First-principles data

compound & symmetry & case & theory & remark & result \\
\hline
MnFeZn$_4$ & Immm, no. 71 & +1.12% shear, axes [100] and [001] & GGA-PBEsol & - & mean distance to the nearest neighbour 2.461 Å; shortest distance from Zn to its first shell of neighbours 2.381 Å; longest distance from Zn to its first shell of neighbours 2.734 Å \\
Bi$_2$Sb$_4$O$_8$BrCl & I4/mmm, no. 139 & keeping the In$_2$Sb$_4$O$_8$BrCl lattice & r²SCAN & - & mean distance to the nearest neighbour 2.307 Å; mean distance from the Bi site to its 8 nearest neighbours 2.415 Å \\
zinc-blende HgSe & F-43m & +2.4% shear strain between [110] and [001] & r²SCAN & - & mean distance to the nearest neighbour 2.681 Å; shortest distance from Hg to its first shell of neighbours 2.681 Å; longest distance from Hg to its first shell of neighbours 2.682 Å \\
Ta$_6$Al$_7$ & R$\bar{3}$m, no. 166 & uniaxial [11$\bar{2}$0] strain of -3%, laterally clamped & r²SCAN & - & mean distance to the nearest neighbour 2.604 Å; shortest distance from Al to its first shell of neighbours 2.456 Å; longest distance from Al to its first shell of neighbours 3.033 Å \\
MnFe$_3$Ge$_4$ & R3, no. 146 & keeping the MnFe$_3$Si$_4$ lattice & GGA-PBEsol & - & mean distance to the nearest neighbour 2.280 Å; mean distance from the Ge site to its 13 nearest neighbours 2.540 Å \\
NdCuPb & P6$_3$/mmc, no. 194 & - & GGA-PBEsol & not the ground state & mean distance to the nearest neighbour 2.867 Å; lattice constant a 4.601 Å; mean distance from the Nd site to its 12 nearest neighbours 3.290 Å \\
trigonal AlAgMo2O8 & No. 164 & cell parameters taken from ScAgMo2O8 & HSE & - & mean distance to the nearest neighbour 1.851 Å; mean distance from the Al site to its 6 nearest neighbours 1.954 Å \\
Pt$_4$Ag$_2$InGa & P4/mmm, no. 123 & biaxially strained by +2% in the (001) plane, cell otherwise fixed & r²SCAN & - & mean distance to the nearest neighbour 2.774 Å; shortest distance from Ag to its first shell of neighbours 2.913 Å; longest distance from Ag to its first shell of neighbours 3.003 Å \\
ZnSiO3 & Ibam & +2% uniaxial strain along [001], other dimensions held & r²SCAN & - & mean distance to the nearest neighbour 1.695 Å; shortest distance from Si to its first shell of neighbours 1.625 Å; longest distance from Si to its first shell of neighbours 1.643 Å \\
K$_4$Cu$_2$AsSb & Amm2, no. 38 & uniaxial [100] strain of -3%, laterally clamped & HSE & - & mean distance to the nearest neighbour 2.905 Å; shortest distance from Sb to its first shell of neighbours 2.518 Å; longest distance from Sb to its first shell of neighbours 2.518 Å \\
Sc$_3$YN$_2$ & P6$_3$/mmc, no. 194 & biaxially strained by +2.4% in the (0001) plane, cell otherwise fixed & r²SCAN & - & mean distance to the nearest neighbour 2.431 Å; shortest distance from N to its first shell of neighbours 2.232 Å; longest distance from N to its first shell of neighbours 2.335 Å \\
AsTeCl & - & two-dimensional crystal & r²SCAN & - & mean distance to the nearest neighbour 2.741 Å; height between the outermost atoms 3.139 Å; lattice constant a 3.907 Å; mean distance from the As site to its 6 nearest neighbours 2.748 Å \\
Fe4AlSi3 & P4/mmm & -2.4% biaxial strain in the (100) plane, other dimensions held & r²SCAN & - & mean distance to the nearest neighbour 2.314 Å; shortest distance from Al to its first shell of neighbours 2.345 Å; longest distance from Al to its first shell of neighbours 2.380 Å \\
W$_3$Co$_2$Al$_3$ & P$\bar{6}$2m, no. 189 & biaxially strained by +2.4% in the (11$\bar{2}$0) plane, cell otherwise fixed & r²SCAN & - & mean distance to the nearest neighbour 2.609 Å; shortest distance from Co to its first shell of neighbours 2.576 Å; longest distance from Co to its first shell of neighbours 2.785 Å \\
VMn$_2$GaO$_6$ & R3, no. 146 & biaxially strained by +1.6% in the (0001) plane, cell otherwise fixed & r²SCAN & - & mean distance to the nearest neighbour 1.941 Å; shortest distance from O to its first shell of neighbours 1.897 Å; longest distance from O to its first shell of neighbours 2.180 Å \\
NbF4 & I4/mmm & +3% biaxial strain in the (001) plane, other dimensions held & r2SCAN+D3(BJ) & - & mean distance to the nearest neighbour 1.960 Å; shortest distance from Nb to its first shell of neighbours 1.867 Å; longest distance from Nb to its first shell of neighbours 2.098 Å \\